Simulation summary

Formula & Space group & System & Theory & Remark & Result \\
\hline
RbKFe2Se4 & C2 & - & mTASK & - & theoretical maximum bandgap in the neighbourhood of the Fermi energy 1.802 eV; theoretical occupied-unoccupied gap 1.802 eV \\
Mo$_{2}$NbV & Fm$\bar{3}$m, No. 225 & - & r2SCAN+SOC & doubtful: it includes the strain energy of another functional's geometry & E$_{f}$ -0.10 eV/atom \\
Ca2Ni2Ge & C2/c & (010) surface, 11.0 Å film & hybrid DFT (HSE06) & - & average DOS within approximately ±0.2 eV of the Fermi level 0.422 states/eV per atom \\
Mg$_{2}$O$_{4}$SnZn & Pm, No. 6 & substitutional Ga on the Sn site, 1 in every 4 substituted & DFT (r2SCAN) & - & unit-cell edge length a 5.468 Å; lattice parameter b 3.325 Å; c 5.861 Å; ⟨d⟩ from the doped site to its 4 NNs 1.920 Å; per-atom volume change ΔV/V$_{0}$ -1.039 % \\
Mg5Ga2 & C2/c & Zn substituting for Ga, 1 in 8 & DFT (r2SCAN) & - & average DOS within approximately ±0.4 eV of the Fermi level 0.314 states/eV per atom \\
AlCoNiTi & F$\bar{4}$3m, No. 216 & substitutional Au on the Co site, 1 in every 8 substituted & DFT-PBEsol & - & substitutional energy 0.56 eV \\
SSnTe & I4$_{1}$md, No. 109 & - & DFT-PBEsol & - & unit-cell edge length a 7.590 Å; c 11.15 Å \\
Pt$_{3}$RhSb$_{8}$ & R$\bar{3}$, No. 148 & - & SOGGA & doubtful & average DOS within approximately ±0.4 eV of the Fermi level 0.383 states/eV per atom \\